DFT results

We ran r2SCAN+rVV10 on monoclinic Ba₂PbB₂S₆ (space group #12) and found that its nearest-neighbour B–S distance is 1.82 angstrom, its nearest-neighbour Pb–S distance is 2.90 angstrom and its nearest-neighbour Ba–S distance is 3.26 angstrom.

When tetragonal GaNbO₄ (space group #109) is calculated with r2SCAN meta-GGA, the nearest-neighbour Nb–O distance is 1.92 angstrom and the nearest-neighbour Ga–O distance is 1.96 angstrom.

We ran r2SCAN meta-GGA on tetragonal EuB₂C₂ (space group #140) and found that its nearest-neighbour B–C distance is 1.53 angstrom and its nearest-neighbour Eu–C distance is 2.79 angstrom.

We ran r2SCAN+rVV10 on La4AsPTe2 (space group P2/m) and found that its nearest-neighbour La–P distance is 3.00 angstrom, its nearest-neighbour La–As distance is 3.04 angstrom and its nearest-neighbour La–Te distance is 3.26 angstrom.

When rhombohedral BaCu₂Zn (space group #166) is calculated with r2SCAN meta-GGA, the nearest-neighbour Cu–Zn distance is 2.51 angstrom and the nearest-neighbour Ba–Cu distance is 3.10 angstrom.

We ran r2SCAN meta-GGA on monoclinic Ag₈Zn₂Sn (space group #12) and found that its nearest-neighbour Ag–Zn distance is 2.58 angstrom and its nearest-neighbour Ag–Sn distance is 2.77 angstrom.

When FrK4Cl5 (space group Immm) is calculated with r2SCAN+rVV10, the nearest-neighbour K–Cl distance is 3.07 angstrom and the nearest-neighbour Fr–Cl distance is 3.26 angstrom.

We ran r2SCAN meta-GGA on hexagonal Hf₆PdGa₂ (space group #189) and found that its nearest-neighbour Hf–Pd distance is 2.68 angstrom and its nearest-neighbour Hf–Ga distance is 2.91 angstrom.

We ran r2SCAN meta-GGA on monoclinic ordered AuIn₀.₅Ga₀.₅ (space group #11) and found that its nearest-neighbour Au–Ga distance is 2.59 angstrom and its nearest-neighbour Au–In distance is 2.86 angstrom.

We ran r2SCAN+rVV10 on Hg3NpSe2Cl6 (space group C2/m) and found that its nearest-neighbour Hg–Se distance is 2.54 angstrom and its nearest-neighbour Np–Cl distance is 2.59 angstrom.

We ran r2SCAN meta-GGA on rhombohedral Y₄RhPd₂ (space group #166) and found that its nearest-neighbour Y–Pd distance is 2.97 angstrom and its nearest-neighbour Y–Rh distance is 2.98 angstrom.

When C12H19N3O4 (space group Pc) is calculated with r2SCAN+rVV10, the nearest-neighbour H–N distance is 1.02 angstrom, the nearest-neighbour C–H distance is 1.08 angstrom, the nearest-neighbour O–N distance is 1.24 angstrom, the nearest-neighbour C–O distance is 1.26 angstrom and the nearest-neighbour C–N distance is 1.35 angstrom.

We ran r2SCAN meta-GGA on tetragonal Ca₂Zn₃Al₅ (space group #115) and found that its nearest-neighbour Zn–Al distance is 2.50 angstrom, its distance between nearest zinc atoms is 2.58 angstrom, its distance between nearest aluminum atoms is 2.67 angstrom and its nearest-neighbour Ca–Zn distance is 3.16 angstrom.

When trigonal Sr₃Au₆Sn₂Si (space group #164) is calculated with r2SCAN meta-GGA, the nearest-neighbour Au–Si distance is 2.45 angstrom, the nearest-neighbour Au–Sn distance is 2.72 angstrom and the nearest-neighbour Sr–Au distance is 3.27 angstrom.

When orthorhombic K₂Pu₂Cl₇ (space group #65) is calculated with r2SCAN+rVV10, the nearest-neighbour Pu–Cl distance is 2.84 angstrom and the nearest-neighbour K–Cl distance is 3.02 angstrom.

We ran r2SCAN meta-GGA on tetragonal BaAg₆Zn₂ (space group #123) and found that its distance between nearest zinc atoms is 2.67 angstrom, its nearest-neighbour Ag–Zn distance is 2.68 angstrom, its distance between nearest silver atoms is 2.83 angstrom and its nearest-neighbour Ba–Ag distance is 3.53 angstrom.